Computed values

HgMg3S2Se2 (Pmm2) | rSCAN | calculated band gap 1.82 eV